Computed values

TaNb₃Se₃S₃ (space group Pm) by LDA (remark: doubtful: it includes the strain energy of another functional's geometry) -> ΔH_mix relative to Nb₄Se₃S₃ (Pm) and Ta₄Se₃S₃ (Pm) -2.027 meV per atom
Ta3NbSe3S3 (space group Pm) by WC (remark: doubtful: it includes the strain energy of another functional's geometry) -> ΔH_mix relative to Nb₄Se₃S₃ (Pm) and Ta₄Se₃S₃ (Pm) -2.810 meV per atom